{"formula": "Mo₃Ge–Ge(111) interface", "xc": "r²SCAN with HSE06 band edges", "electron injection barrier [eV]": 0.76, "hole injection barrier [eV]": -0.11}
{"formula": "FeGe–GaN(10-10) interface", "xc": "r²SCAN with HSE06 band edges", "remark": "this method failed its lab check", "electron injection barrier [eV]": 1.09, "hole injection barrier [eV]": 2.06}
{"formula": "cubic ZnS(100) on top of orthorhombic BaTiO₃(010)", "xc": "r²SCAN+rVV10 with HSE06 band edges", "valence band offset E_v(film) − E_v(substrate) [eV]": 1.62, "conduction band offset E_c(film) − E_c(substrate) [eV]": 1.51}
{"formula": "rhombohedral MnTiO₃(01-12) on top of hexagonal ZnO(11-20)", "xc": "r²SCAN+rVV10 with HSE06 band edges", "valence band offset E_v(film) − E_v(substrate) [eV]": 0.99, "conduction band offset E_c(film) − E_c(substrate) [eV]": 1.82}